CsCl-type PdIn, Mn substituting for Pd, substituted fraction x = 1/16 | DFT-LDA | electronic DOS in a window of about ±0.4 eV centered on the Fermi energy: 0.404 states/eV per atom | near-EF spin polarization: -12.52 % | largest atomic spin magnetic moment: 3.407 μB
SrScSn (space group P4/nmm), (100) facet, 11.9 Å thick film | r2SCAN meta-GGA | surface energy per unit area: 0.91 J m-2
Be2H4BNO3F2 (space group R3), Ge substituting for B, substituted fraction x = 1/4 | r²SCAN+rVV10 | substitutional energy: 4.53 eV
GaAlInN3 (space group Cc) | MACE-MPA-0+D3(BJ) (machine-learned potential) | volume per atom: 12.3 A^3/atom
HfRh2Ga (space group I4/mmm) | HSE06 hybrid DFT | electronic DOS in a window of about ±0.4 eV centered on the Fermi energy: 0.207 states/eV per atom
galena (lead sulfide) (space group Fm-3m) | DFT (PBEsol) | calculated highest occupied to lowest unoccupied eigenvalue gap: 0.193 eV | calculated width of the largest electronic gap close to EF: 0.319 eV; vs expt.: band gap 0.41 eV (direct)
TaW3Se7Te (space group P3m1) | rev-vdW-DF2 | electronic DOS in a window of about ±0.4 eV centered on the Fermi energy: 0.265 states/eV per atom
ordered Cd0.8Hg0.2S0.8Te0.2 (space group Cm), (010) facet, 4.2 Å thick film | HSE06 hybrid DFT | average nearest-neighbor distance: 2.492 Å | extent of the slab's atomic coordinates along the surface normal: 3.646 Å | smallest interatomic separation: 2.457 Å
SrTi2Nb2O6 (space group Cmmm), S substituting for O (3-fold site), substituted fraction x = 1/18 | SevenNet-l3i5 (machine-learned potential) | substitutional energy: 2.92 eV
NiZnAl4 (space group I4_1/amd), (110) facet, 4.1 Å thick film | BEEF-vdW (remark: doubtful: it includes the strain energy of another functional's geometry) | surface energy per unit area: 1.24 J m-2
LiScSi2O6 (space group C2/c), (001) surface, 10.1 Å film | r2SCAN meta-GGA | calculated band gap Eg: 3.20 eV
tetragonal calcium chloride, (101) facet, 3.5 Å thick film | HSE06 hybrid DFT | average nearest-neighbor distance: 2.670 Å | extent of the slab's atomic coordinates along the surface normal: 1.726 Å | smallest interatomic separation: 2.670 Å